{"formula": "Pd2CuAgSn8", "sg": "I4/mmm", "xc": "OFR2", "remark": "doubtful: it includes the strain energy of another functional's geometry", "mixing energy relative to PdAgSn4 and PdCuSn4 in the P4/mmm structure [meV per atom]": 0.381}